Calculated properties

formula & space group & case & theory & remark & result \\
\hline
monoclinic HfO2 & - & Nb(Hf), total magnetic moment 1 μB for q = 0 and 2 μB for q = -1 & HISS & such barriers missed their lab check, and real ones can be far lower & classical capture barrier from the configuration-coordinate curves (electron capture at charge 0) 0.07 eV; Marcus capture barrier (electron capture at charge 0) 0.07 eV \\
wurtzite GaN & P63mc & interstitial Pt, net spin 1 μB at charge +1 and 0 μB at charge 0 & HISS & from an extrapolated curve; such barriers missed their lab check, and real ones can be far lower & classical capture barrier from the configuration-coordinate curves (hole capture at charge 0) 0.60 eV \\
diamond cubic Si & - & Co(Si), total magnetic moment 2 μB for q = -1 and 3 μB for q = -2 & DD-r2SCAN & from an extrapolated curve; such barriers missed their lab check, and real ones can be far lower & classical capture barrier from the configuration-coordinate curves (hole capture at charge -2) 1.56 eV \\
beta-Si3N4 & P63/m & Hg on Si's site, net spin 2 μB at charge 0 and 1 μB at charge -1 & DD-r2SCAN & from an extrapolated curve; such barriers missed their lab check, and real ones can be far lower & classical capture barrier from the configuration-coordinate curves (hole capture at charge -1) 0.35 eV \\